DFT results

At the r2SCAN level, C_Si at the Er3Si5(0001)/Si(111) interface (sheet concentration of 1.3×10¹⁴ atoms/cm²) (remark: another sort of site lies lower; an idealized interface; this method failed its lab check) shows an energy change on moving the impurity from bulk silicon to the interface of -0.06 eV, a dopant energy at the interface relative to that in bulk Er3Si5 of -0.60 eV, a partition energy in Er3Si5 relative to Si of 0.54 eV and an electron barrier change due to interface doping, Φ_Bn(doped) − Φ_Bn(clean) of 0.03 eV.